With PET-OMat-S (machine-learned potential), we obtain for W2SO9 (Cmmm, #65) a G_H of 121.5 GPa, a polycrystalline Young's modulus (Hill) of 290.7 GPa, a Poisson's ratio (Voigt–Reuss–Hill average) of 0.196, a longitudinal sound velocity v_l (polycrystalline) of 7.638 km/s, a polycrystalline transverse sound velocity of 4.695 km/s and a Debye temperature derived from elastic moduli of 645.5 K. With LDA, we obtain for InAlPAs (R3m, #160) (-0.8% equibiaxial strain in (11-20)) a volume per atom of 23 A^3/atom. With rev-vdW-DF2, we obtain for Ni11Ge2Se4 (P4mm) (-1.2% biaxial strain in the (001) plane) an a of 3.559 Å, a length of lattice vector c of 18.36 Å, a density ρ of 7.903 g/cm3, a mean NN distance of 2.386 Å, a min. Ni–1NN distance of 2.290 Å and a longest center-to-vertex distance in the Ni coordination polyhedron of 2.651 Å. With PBEsol, we obtain for Na2S3 (Cmc21) (on the lattice of Na2Se3) a calculated minimum direct energy gap of 1.140 eV. With r2SCAN0, we obtain for Ti3ZrSr4O12 (Pmmm, #47) (+1% equibiaxial strain in (010)) a calculated band-gap energy of 4.5 eV. With HSE06, we obtain for Zn6SeTe5 (Cmmm, #65) a calculated band-gap energy of 0.0 eV. Calculations on Ta2O5 (Pmmn, #59) with PBEsol yield an a of 3.845 Å, a cell parameter along the b axis of 13.01 Å, a length of lattice vector c of 3.868 Å, a density ρ of 7.583 g/cm3, a mean NN distance of 1.929 Å and a min. Ta–1NN distance of 1.903 Å. In the lab, Ta2O5 (phase not stated) shows a density of 8.2 g/cm³ (given as specific gravity). Calculations on GeBi2SeTe3 (Imm2, #44) with HSE06 yield a calculated band-gap energy of 0.2 eV. With EAM (force field), we obtain for Al4CuTi (Cmme, #67) (remark: doubtful: it relaxed to a cell whose proportions differ from the given one's by over 8%) a volume per atom of 18 A^3/atom. Calculations on Sn3ZrS4Se4 (P3m1, #156) with PET-MAD-S 1.6+D3(BJ) (machine-learned potential) yield a lowest zone-center optical phonon frequency (negative if imaginary) of 17.41 cm⁻¹. With r2SCAN, we obtain for V2Tl4O7 (P-3m1, #164) (+2% [1-100] uniaxial strain) a directionally averaged hole effective mass (harmonic mean) of 0.726 m_e. With PBE+U, we obtain for In2SmLu (Fm-3m, #225) (remark: not the ground state) a calculated band-gap energy of 0.0 eV. Calculations on ZrHf2Mg (Pmm2, #25) with SevenNet-0 (machine-learned potential) yield a bulk elastic modulus of 81 GPa. With PBE, we obtain for TaAs (P63/mmc, #194) a formation energy of -0.5 eV atom⁻¹. Calculations on NbZrHf2O8 (Pmm2, #25) with PBEsol yield an a of 3.561 Å, a cell parameter along the b axis of 3.561 Å, a length of lattice vector c of 10.19 Å, a density ρ of 8.598 g/cm3 and a mean NN distance of 2.063 Å. Calculations on AgCu7O4 (P2/m) with PBE yield a calculated minimum direct energy gap of 0.474 eV. Calculations on ordered Si1.5Ge1.5N4 (R3, #146) with r2SCAN yield a volume per atom of 10 A^3/atom. Calculations on ordered NiGe0.5Si0.5 (Pmc21, #26) (-1.5% equibiaxial strain in (100)) with revTPSS yield a density of states N(E) averaged over approximately E_F ± 0.2 eV of 0.276 states/eV per atom. Calculations on Ag9Ni4Gd11 (Cmmm, #65) with PBE+U yield an a of 14.20 Å, a cell parameter along the b axis of 21.39 Å and a length of lattice vector c of 3.617 Å. Calculations on CuDyTl2Cl6 (Fm-3m, #225) with LDA yield a net spin moment of 0.5 Bohr magnetons per atom. With MACE-MPA-0 (machine-learned potential), we obtain for GaCu2InO4 (P-3m1, #164) a bulk elastic modulus of 129 GPa. With SevenNet-l3i5 (machine-learned potential), we obtain for SnPbO3 (R3c, #161) a formation energy of -1.4 eV atom⁻¹. With LDA, we obtain for Pt3Ni3Al2 (Pmmm) (+2.4% biaxial strain in the (001) plane) a net spin moment of 0.1 Bohr magnetons per atom. Calculations on BaCsI3 (Pnma, #62) (-0.75% [001] uniaxial strain) with r2SCAN yield a directionally averaged hole effective mass (harmonic mean) of 1.157 m_e, an E(ε) − E(0) of 0.085 meV per atom and a uniaxial stress σ (positive in tension) of -0.049 GPa.